Simulation summary

W substituted for one Ti atom 0.2 Å below the TiN(100) surface was studied in rev-vdW-DF2, where its shortest W–Ti distance equals 2.88 Å.